DFT results

With HSE06, we obtain for Ba₂SrTi₃O₉ (space group P4mm) (+1.6% (001) biaxial strain) a calculated energy band gap of 3.2 eV.